{"compound": "gas-phase reaction SnCl2(NH2)2 → SnCl2(NH2) + NH2", "method": "ωB97M(2)//PBE0-D3(BJ)", "remark": "not checked against measurements", "DH_298 (bond dissociation enthalpy) [kJ mol⁻¹]": 309.4}
{"compound": "gas-phase reaction InMe2(CH2tBu) → InMe2 + CH2tBu", "method": "r2SCAN-D4//PBE0-D3(BJ)", "remark": "not checked against measurements", "DH_298 (bond dissociation enthalpy) [kJ mol⁻¹]": 226.4}